DFT results

Calculations on As2InNaO7 in C2 with WC yield a formation energy of -1.41 eV/atom.
With PET-MAD-S 1.6+D3(BJ) (machine-learned potential), we obtain for AlBr6InRa in R3 a formation energy of -1.59 eV/atom.
Calculations on Rh3Sb in Pm-3m with HISS yield a volume of 14.7 Å³/atom.
With DFT (LDA), we obtain for CdGaSbTe in R3m (under biaxial strain of +2.25% in the (0001) plane) a lowest optical phonon at the zone centre (negative if imaginary) of 34.78 cm⁻¹.
Calculations on TlMgInCl6 in P312 with DFT (r2SCAN) yield a calculated band gap of 3.87 eV.
With DFT-PBEsol, we obtain for InPS2Se2 in P1 a shear modulus (Hill average) of 11.70 GPa, a Young's modulus (Hill average) of 29.47 GPa, a Poisson's ratio (Hill average) of 0.259, a longitudinal speed of sound in a polycrystal of 3.009 km/s and a transverse speed of sound in a polycrystal of 1.715 km/s.
With GAM, we obtain for AlAu4 in Cmmm a density of states within about 0.2 eV of the Fermi level of 0.274 states/eV per atom.
Calculations on MgO6Pt3 in Cmmm with hybrid DFT (HSE06) yield a calculated smallest direct gap of 1.356 eV.
With SCAN, we obtain for BiLi2LuTe4 in P2/m an electron effective mass of 0.23 m_e.
Calculations on RbHgAlF6 in P312 with WC (remark: doubtful: it includes the strain energy of another functional's geometry) yield a formation energy of -2.69 eV/atom.
With PET-OMat-S (machine-learned potential), we obtain for I3K2Rb in P-3m1 a volume of 48.4 Å³/atom.
With rev-vdW-DF2, we obtain for HfPt2S4Se2 in P-3m1 a bulk modulus of 45 GPa.
Calculations on NiAg5 in Cmmm (-0.75% biaxial strain in the (001) plane) with r2SCAN+SOC yield a density of states within about 0.2 eV of the Fermi level of 0.366 states/eV per atom.
With DFT (LDA), we obtain for CoCuRh4Ti6 in I4/mmm a density of states within about 0.4 eV of the Fermi level of 1.259 states/eV per atom, a spin polarisation near the Fermi level of 3.42 % and a largest spin moment on one atom of 0.557 μB.
Calculations on CSn in Imm2 with DFT-PBEsol yield a lowest optical phonon at the zone centre (negative if imaginary) of 98.39 cm⁻¹.
Calculations on I3Li2Tl in P-4m2 (at 1 GPa) with DFT (r2SCAN) yield a change in volume of -5.027 %.